Compound, Space group, Method, Bulk modulus [GPa]
NiPt₂Au₉, No. 12, r²SCAN, 173